DFT results

We ran DFT (LDA) on the (0 1 0) facet of Zr5In in Cmmm (thickness t = 13.6 Å) (remark: doubtful: it includes the strain energy of another functional's geometry) and found that its surface energy σ is 1.91 J/m^2.

We ran rVV10 on a neutral O vacancy in MoOCl3 in P2_1/c (cell size N_atoms = 40) (remark: doubtful) and found that its calculated largest E_g near the Fermi energy is 0.292 eV.

We ran sX-LDA on a 2D sheet of ordered GaSe0.5S0.5 and found that its calculated largest E_g near the Fermi energy is 2.537 eV and its calculated electronic gap between occupied and empty levels is 2.537 eV.

We ran DSH on a Se dopant on a N site in CN in Pnnm (sublattice concentration 1/32) and found that its calculated largest E_g near the Fermi energy is 3.226 eV, its calculated electronic gap between occupied and empty levels is 3.226 eV, its total magnetic moment per cell is 1 μB and its largest single-site spin moment (m_max) is 0.427 μB.

We ran DFT-PBEsol on Ru4GeSi3 in P4/mmm and found that its K_0 is 264 GPa.

We ran DFT-HSE06 on a Pb dopant on a Ti site in alpha-Ti2O3 (sublattice concentration 1/16) and found that its D(E) averaged from about 0.4 eV below to about 0.4 eV above E_F is 0.145 states/eV per atom.

We ran v2-sregTM on an Ag dopant on a Rh site (12-fold site) in Rh3Al in P4/mbm (sublattice concentration 1/24) and found that its D(E) averaged from about 0.4 eV below to about 0.4 eV above E_F is 0.820 states/eV per atom.

When Al substituting for Ni in NiSi in Pmmn (1 in 16) is calculated with DFT-r2SCAN (remark: doubtful: the k-mesh, or the interpolation on it, may be too coarse), the a is 2.950 Å and the cell length b is 3.326 Å.

When the (0 0 1) facet of NiAu8 in I4/mmm (thickness t = 8.0 Å) is calculated with DFT-r2SCAN (remark: doubtful), the D(E) averaged from about 0.2 eV below to about 0.2 eV above E_F is 0.364 states/eV per atom.

We ran DFT-r2SCAN on Cs2Br2Cl3F in P3m1 and found that its ΔH_mix relative to CsBrF2 (P63/mmc) and CsBrCl2 (P63/mmc) is 14.40 meV atom⁻¹.

We ran vdW-DF2 on a Rh dopant on a Si site in Lu2Si2O7 in C2/m (doped with 25% rhodium) and found that its total magnetic moment per cell is 1 μB and its largest single-site spin moment (m_max) is 0.540 μB.

When K2PdCdHgCl8 in Cm is calculated with optB88-vdW (remark: doubtful: it includes the strain energy of another functional's geometry), the ΔH_mix relative to K2PdHg2Cl8 (C2/m) and K2PdCd2Cl8 (C2/m) is 2.905 meV atom⁻¹.

When an As dopant on an Al site in Hf3AlN in Cmcm (sublattice concentration 1/6) is calculated with DFT-PBEsol, the ΔE_sub is -1.31 eV.

We ran MACE-MPA-0 (machine-learned potential) on BiNbO4 in C2/c and found that its lowest zone-center optical phonon frequency (negative if imaginary) is 70.39 1/cm.

When Hf2Ta4NbC7 in I4mm is calculated with DFT (LDA), the D(E) averaged from about 0.4 eV below to about 0.4 eV above E_F is 0.298 states/eV per atom.

When the (11-20) facet of V4ZnC2S in P-6m2 (thickness t = 7.5 Å) is calculated with r2SCAN+D3(BJ)-ATM, the surface energy σ is 2.62 J/m^2.

We ran v2-sregTM on Cu2HgPbSe4 in Amm2 and found that its D(E) averaged from about 0.4 eV below to about 0.4 eV above E_F is 0.504 states/eV per atom.

We ran HISS on a (110)-oriented slab of Ni4Zn (~12 Å thick ({210} of the parent cubic lattice)) (remark: doubtful) and found that its vacuum work function is 3.98 eV.

We ran DFT (LDA) on the (010) surface of U2SbAsSe2 in P21/m (4.0 Å film) and found that its magnetic moment is 0.83 μ_B/atom.

When Sr3Zn2Sn4 in C2/m is calculated with r2SCAN+D3(BJ)-ATM, the average volume per atom is 27.9 Å3/atom.

We ran DFT-r2SCAN on ordered GaP0.8Sb0.2 in Cm and found that its a is 13.08 Å, its cell length b is 3.948 Å and its lattice parameter c is 9.672 Å.

We ran r2SCAN+D3(BJ)-ATM on the (0 1 0) facet of TaVGe in Pnma (thickness t = 3.4 Å) and found that its surface energy σ is 2.76 J/m^2.

We ran DFT-HSE06 on a Cr dopant on a Nb site in Ta2NbWC3 in R3m (sublattice concentration 1/4) and found that its D(E) averaged from about 0.4 eV below to about 0.4 eV above E_F is 0.296 states/eV per atom, its electron spin polarization in an energy window around E_F is 3.03 %, its total magnetic moment per cell is 2.128 μB and its largest single-site spin moment (m_max) is 2.490 μB.

We ran HSE03 on HfTi3CrN4 in Cm (remark: doubtful: it includes the strain energy of another functional's geometry) and found that its ΔH_mix relative to Ti4CrN4 (I4/m) and Hf4CrN4 (I4/m) is 22.92 meV atom⁻¹.

When FeGe5N6O3 in P1 (intermediate pair configuration) is calculated with PET-OMat-S (machine-learned potential), the binding energy E_b of the defect pair (negative for attraction) is 0.736 eV.

When Mg3RuPd2Sn3 in P-62m is calculated with PET-MAD-S 1.6 (machine-learned potential), the average volume per atom is 18.4 Å3/atom.

We ran DFT-PBEsol on an Au dopant on a Pt site (next to 6 Mg and 3 Sc) in MgScPt in P31m (sublattice concentration 1/18) and found that its ΔE_sub is 0.81 eV.

When a neutral As vacancy (site 4 of 4) in MgPd4As2 in P1 (28-atom cell) is calculated with DFT-PBEsol, the D(E) averaged from about 0.4 eV below to about 0.4 eV above E_F is 0.392 states/eV per atom.

We ran MACE-MPA-0 (machine-learned potential) on Ca2ZnGa6 in C2/m and found that its formation energy is -0.34 eV per atom.

When the (11-20) facet of Cu4GaTe5 in R3m (thickness t = 8.3 Å) is calculated with DFT-r2SCAN, the D(E) averaged from about 0.2 eV below to about 0.2 eV above E_F is 0.493 states/eV per atom.

When the (1 0 1) facet of SrNi2Si2 in I4/mmm (thickness t = 3.7 Å) is calculated with MACE-MPA-0 (machine-learned potential), the surface energy σ is 1.13 J/m^2.

When WPd5Cu4 in P4/mmm is calculated with SOGGA, the D(E) averaged from about 0.2 eV below to about 0.2 eV above E_F is 0.656 states/eV per atom.